Q: What does PBEsol+D3(BJ) give for a Zn atom occupying a Ga lattice site (site 3 of 3) in AlGa$_{5}$N$_{6}$ (R3, No. 146) (1/10 substitution)?
A: The theoretical widest gap near the Fermi level is 2.026 eV and the theoretical gap between filled and empty levels is 0.000 eV.

Task: estimate the hybrid DFT (HSE06) result for a neutral Ga vacancy defect (site 2 of 3) in AlAs$_{2}$Ga (Cm, No. 8) (36-atom simulation cell) (remark: doubtful: the moment doesn't fit the electron count, so bands are partly filled on this k-mesh).
Answer: theoretical widest gap near the Fermi level 1.147 eV, theoretical gap between filled and empty levels 0.000 eV, net spin moment of the cell 1.5 μB and largest spin moment on one atom 0.263 μB